Q: What does rev-vdW-DF2 give for AlH3(N(CH3)3) adsorbed on Ir(111)?
A: The smallest bond length between Al of the adsorbate and Ir of the surface is 2.39 Å, the smallest bond length between H of the adsorbate and Ir of the surface is 1.64 Å, the Al-N bond length of the adsorbed species is 1.98 Å, the C-N bond length of the adsorbed species is 1.49 Å and the r_max(Al–H), adsorbate-internal bonds is 2.01 Å.

Task: estimate the ωB97X-D3(BJ) result for gaseous CoCp(CO)(PH3) (name: carbonyl(cyclopentadienyl)(phosphine)cobalt).
Answer: center-to-ligand d_min(Co–C) 1.729 Å, longest center-to-ligand Co–C distance 2.111 Å, distance between Co and P 2.100 Å, angle between the Co–C bond and the Co–Cp centroid vector 136 degrees, C–Co–P interatomic angle 93 degrees and Cp(centroid)–Co–P angle 132 degrees

Q: What does ωB97M-V//ωB97X-D3(BJ) give for gaseous MoO(OH) (name: hydroxooxomolybdenum)?
A: The Mo 5s component of the MO emptied upon vertical ionization is 48 %, the Mo 4d component of the MO emptied upon vertical ionization is 29 %, the O 2p component of the MO emptied upon vertical ionization is 15 %, the share of the vertical-ionization hole orbital not accounted for by the isolated atoms' occupied shells is 8 % and the rms radius of the orbital vacated by ionization without geometry relaxation is 1.6 Å.

Q: What does GGA-PBEsol give for titanium-doped HfO₂ in the polar Pca2_1 phase, Ti on 9.38% of cation sites (0 GPa, Hf₂₉Ti₃O₆₄ quasirandom supercell, single configuration) (remark: not checked against measurements)?
A: The B_VRH is 180 GPa and the shear modulus (Voigt–Reuss–Hill average) is 105 GPa.

Task: estimate the HSE06 on r²SCAN geometries result for an O atom (bonded to 1 In, 1 Ga and 1 Zn; 3.62 Å from the defect) at an O vacancy holding one H (charge -1; as H on metal; the missing O was bonded to 1 In, 1 Ga and 2 Zn; nearest metals Zn at 1.9 Å, Ga at 1.9 Å, In at 2.3 Å, Zn at 2.4 Å and Ga at 3.5 Å) in amorphous InGaZnO4 of low density (5.53 g/cm³) (remark: such values missed their lab check; a learned potential made the glass; it may ionize in a larger cell; metals trap two of the electrons, and in HSE06 such forms are almost never as stable as charge +1).
Answer: NQCC C_Q for ¹⁷O 5.53 MHz

Q: What does B2GP-PLYP-D3(BJ)//ωB97X-D3(BJ) give for the P(CF₃)⁻ + CF₃ channel of dissociative attachment to P(CF₃)₂ in the gas phase (remark: not checked against measurements)?
A: The thermodynamic threshold energy at 0 K is 0.90 eV.

Task: estimate the HSE06 at r²SCAN's lattice result for a vacancy of O next to interstitial H in MgO in Fm-3m (charge +1, Oh symmetry, local vibrational mode: the only one, 3-fold degenerate) (remark: the H fills the vacancy).
Answer: mode frequency (harmonic) 1004 cm^-1

Q: What does transition-state theory on ωB97M-V//r²SCAN+rVV10 give for the reaction O-Ru(C5H5)* + H2O → O-Ru(OH)* + CpH (co-reactant's ligand exchange; following O-H* + RuCp2 → O-Ru(C5H5)* + CpH; the grafted Ru is bonded to one O and one OH of the surface) on hydroxylated α-cristobalite SiO₂(101) with 4.9 single silanols per nm² (1.63 nm² surface cell) (remark: r2SCAN+rVV10 missed its lab check on barriers; a lower path may exist; a spin crossing wasn't calculated; the products lie above the transition state)?
A: The log10 of the rate constant in s⁻¹ from the adsorbed state at 400 °C is -0.7.

Q: What does DD-PBE0 on HSE06 geometries give for substitutional Au (Au_Si) in Si (charge 0, spin 1/2, about C1 symmetry, nucleus: Si with 3 Si at 2.30 to 2.36 Å and 1 Au at 2.38 Å, 3.95 Å from the atom with the most spin) (remark: not the lowest state that a search found; the ground state is unsure; rough, as it's sensitive to the k-mesh; the isotropic part lacks core polarization)?
A: The ²⁹Si Fermi contact term is -3.32 MHz and the b(²⁹Si) (A∥ = a + 2b) is -3.56 MHz.

Task: estimate the TASK on r²SCAN+rVV10 geometries result for a shorted capacitor of wurtzite Al0.67Sc0.33N (0001) on Pt(111) and under Al(111) (8 cation planes thick, ordered alloy with zigzag chains of the rarer cation, fcc Pt and fcc Al strained to fit the film, abrupt single-domain model, polarized away from the top interface) (remark: not checked against measurements; an electrode reconstructed).
Answer: E_z in the film (+z along the out-of-plane polarization) 7.7 MV/cm

Task: estimate the optB88-vdW//rev-vdW-DF2 result for SiHOCH(CH₃)₂* dissociation to CH₃CH(CH₃)O* and SiH* on the silicon-terminated (021) surface of C49-phase TiSi₂ (a < c < b setting) (remark: the same calculation in rev-vdW-DF2 missed its lab check; the surface itself rearranges).
Answer: activation energy from the adsorbed reactant 0.25 eV

Task: estimate the rev-vdW-DF2 result for CH₂CHCCH* → CHCHCCH* + H* on Cu(111).
Answer: carbon-hydrogen distance in the activated complex (bond being broken) 1.79 Å, ν‡ (magnitude of the imaginary frequency, fixed slab) 1007 cm^-1, total net Bader charge of the adsorbed species in the TS geometry -0.89 e and change in forward activation energy on including zero-point energy -0.19 eV